Calculated properties

formula & space group & theory & lattice parameter along the a axis [angstrom] & unit-cell parameter b [angstrom] & c lattice constant [angstrom] & mass density [g/cm³] & nearest-neighbor distance averaged over all atoms [angstrom] & distance from niobium to the closest atom in its first coordination shell [angstrom] \\
\hline
NbTaV & Imma & r²SCAN & 5.108 & 5.425 & 7.342 & 10.61 & 2.732 & 3.026 \\